formula; symmetry; case; functional; remark; effective mass of electrons [m_0]
tetragonal AgCl4Cs2F2In; I4/mmm; -; PBEsol; -; 0.34
triclinic O4S2Si2Sn; P1; -; PBEsol; -; 0.51
monoclinic Al2GaInO6; Cm; -; PBEsol; -; 0.28
rhombohedral Bi2STe2; R-3m; sheet, 2L; LDA; -; 0.07
monoclinic GaInN12Sc4Y6; C2/m; -; PBEsol; -; 0.22
monoclinic HfSSe; P2/m; sheet, layer count 1; GLLB-SC; -; 0.38
tetragonal AlBrCl5Cs2In; I4mm; -; PBEsol; -; 0.40
orthorhombic AsB6P4Sb; C222; -; GLLB-SC; -; 0.34
trigonal GeO8Si2Sn; P3; -; PBEsol; -; 0.58
monoclinic PtS2Se2Sn; Pm; -; GLLB-SC; doubtful; 0.73
trigonal Cd2F9K3Mg; P-3m1; -; r2SCAN; -; 0.53
cubic CaGeMg; F-43m; -; PBE; -; 0.35
3R-MoS2; R3m; sheet, 1 layer; PBE+D3(BJ); -; 0.48
rhombohedral AsBiSe2Te; R3m; sheet, 3L; LDA; -; 0.09
HfZrO4; I-4m2; -; PBEsol; -; 0.62
orthorhombic germanium(II) selenide; -; sheet, 2L; rev-vdW-DF2; doubtful; 0.17
monoclinic AsF4H16P3; Cm; -; LDA; -; 0.61
monoclinic Cd10SSeTe8; Pm; -; TPSS; -; 0.09
tetragonal CsF4H2K; I422; -; PBE+D3(BJ); -; 0.53
monoclinic Cd4S2SeTe; Cm; -; PBEsol; -; 0.07
orthorhombic zinc metatitanate (ZnTiO3); Pna21; -; PBE; -; 1.78
monoclinic Hf2S3Se3Sn; Cm; sheet, 2L; PBE+D3(BJ); -; 0.37
monoclinic Ge2S3Se; C2; -; PBE; -; 0.71
rhombohedral KNaO6Ta2; R3; -; rSCAN; -; 3.35
tetragonal SSe2TeZn4; I-42m; -; r2SCAN; -; 0.14
monoclinic GaLuO3; C2/m; -; PBE+D3(BJ); -; 0.35
tetragonal BrCl5Cs2Pb2; I4/mmm; -; LDA; -; 0.22
monoclinic GeS2Se4Sn2; Cm; sheet, layer count 1; LDA; -; 0.34
monoclinic BiSb5Se3Te6; Cm; sheet, layer count 1; PBE+D3(BJ); -; 0.10
Zr2SnPtS8; C2/m; sheet, 1 layer; optB88-vdW; doubtful; 0.55
orthorhombic NbO10Ta2V; Amm2; -; SCAN; -; 1.38
orthorhombic Cu2S2Se2W; Fmm2; -; PBE+D3(BJ); doubtful; 1.14